Simulation summary

1. ZrTiB₄ (space group Immm, #71): r2SCAN imaginary part of the dielectric constant due to interband transitions at 3 eV 13, imaginary part of the dielectric constant due to interband transitions at 5 eV 10
2. AgTe₂S₄ (space group C2/m, #12): r²SCAN+rVV10 imaginary part of the dielectric constant due to interband transitions at 0.5 eV 2.7, imaginary part of the dielectric constant due to interband transitions at 0.75 eV 3.4, imaginary part of the dielectric constant due to interband transitions at 1 eV 4.0, imaginary part of the dielectric constant due to interband transitions at 1.25 eV 6.9, imaginary part of the dielectric constant due to interband transitions at 1.5 eV 8.9, imaginary part of the dielectric constant due to interband transitions at 2 eV 14
3. EuRh₂P₂ (space group I4/mmm, #139): r2SCAN imaginary part of the dielectric constant due to interband transitions at 0.5 eV 58, imaginary part of the dielectric constant due to interband transitions at 0.75 eV 48, imaginary part of the dielectric constant due to interband transitions at 1 eV 37, imaginary part of the dielectric constant due to interband transitions at 1.25 eV 26, imaginary part of the dielectric constant due to interband transitions at 1.5 eV 21, imaginary part of the dielectric constant due to interband transitions at 2 eV 16
4. La₂Mg₆Zn₃ (space group P6̄2m, #189): r2SCAN imaginary part of the dielectric constant due to interband transitions at 3 eV 8.3, imaginary part of the dielectric constant due to interband transitions at 5 eV 3.1
5. YPtSn (space group Pnma, #62): r2SCAN imaginary part of the dielectric constant due to interband transitions at 3 eV 11, imaginary part of the dielectric constant due to interband transitions at 5 eV 9.1
6. YbCoC2 (space group Amm2): r2SCAN imaginary part of the dielectric constant due to interband transitions at 3 eV 10, imaginary part of the dielectric constant due to interband transitions at 5 eV 5.6
7. PdCu₄Ge (space group C2/m, #12): r2SCAN imaginary part of the dielectric constant due to interband transitions at 0.5 eV 84, imaginary part of the dielectric constant due to interband transitions at 0.75 eV 54, imaginary part of the dielectric constant due to interband transitions at 1 eV 39, imaginary part of the dielectric constant due to interband transitions at 1.25 eV 22, imaginary part of the dielectric constant due to interband transitions at 1.5 eV 16, imaginary part of the dielectric constant due to interband transitions at 2 eV 12
8. Li6Pt2Cu (space group R-3m): r2SCAN imaginary part of the dielectric constant due to interband transitions at 0.5 eV 33, imaginary part of the dielectric constant due to interband transitions at 0.75 eV 13, imaginary part of the dielectric constant due to interband transitions at 1 eV 9.3, imaginary part of the dielectric constant due to interband transitions at 1.25 eV 14, imaginary part of the dielectric constant due to interband transitions at 1.5 eV 9.9, imaginary part of the dielectric constant due to interband transitions at 2 eV 7.1
9. Y5Rh6In (space group Immm): r2SCAN imaginary part of the dielectric constant due to interband transitions at 0.5 eV 88, imaginary part of the dielectric constant due to interband transitions at 0.75 eV 55, imaginary part of the dielectric constant due to interband transitions at 1 eV 36, imaginary part of the dielectric constant due to interband transitions at 1.25 eV 24, imaginary part of the dielectric constant due to interband transitions at 1.5 eV 17, imaginary part of the dielectric constant due to interband transitions at 2 eV 11
10. ZrPtIn₂ (space group Cmcm, #63): r2SCAN imaginary part of the dielectric constant due to interband transitions at 3 eV 14, imaginary part of the dielectric constant due to interband transitions at 5 eV 8.9
11. Cr₂CoRh (space group I4/mmm, #139): r2SCAN imaginary part of the dielectric constant due to interband transitions at 0.5 eV 64, imaginary part of the dielectric constant due to interband transitions at 0.75 eV 67, imaginary part of the dielectric constant due to interband transitions at 1 eV 53, imaginary part of the dielectric constant due to interband transitions at 1.25 eV 44, imaginary part of the dielectric constant due to interband transitions at 1.5 eV 30, imaginary part of the dielectric constant due to interband transitions at 2 eV 28
12. Pd₄AuZn₃ (space group P4/mmm, #123): r2SCAN imaginary part of the dielectric constant due to interband transitions at 3 eV 9.7, imaginary part of the dielectric constant due to interband transitions at 5 eV 5.3